First-principles data

Compound & Space group & Functional & Average interband ε₂ between 800 and 2500 nm \\
\hline
NbFe$_3$B$_2$ & Cmmm, no. 65 & r2SCAN & 45 \\
YCu2Ge & Cmcm & r2SCAN & 19 \\
HfNi5P & P4/mmm & r2SCAN & 34 \\
BaCuAuP & P4/nmm, no. 129 & r2SCAN & 11 \\
YTi2Co3 & P4/mmm & r2SCAN & 22 \\
Ti$_2$Ni$_2$Ir$_2$ZnAl & P-4m2, no. 115 & r2SCAN & 24 \\
ScHf$_3$Ru$_4$ & Pmmm, no. 47 & r2SCAN & 13 \\
MgPtAu & Cm, no. 8 & r2SCAN & 24 \\